{"compound": "amorphous InGaZnO₄ with a low mass density of 5.53 g cm⁻³", "system": "Zn atom (neighbours O at 1.86, 1.96 and 2.04 Å; nearest metal Ga at 2.76 Å; 2.26 Å from the defect) at an O vacancy with one H 2.6 Å away (charge 0; as H on metal; the missing O was bonded to 1 Ga and 3 Zn; the metals nearest to the vacant site are Ga at 2.0 Å, Zn at 2.3 Å, Zn at 2.6 Å, Zn at 2.8 Å and Zn at 3.3 Å)", "method": "r2SCAN meta-GGA", "remark": "a learned potential made the glass; the structure isn't a minimum in HSE06; it may ionize in a larger cell; this form is never the stable one in HSE06", "net s spin on the atom (in its PAW sphere) [electrons]": 0.030, "net p spin on the atom (in its PAW sphere) [electrons]": 0.023, "net d spin on the atom (in its PAW sphere) [electrons]": 0.007}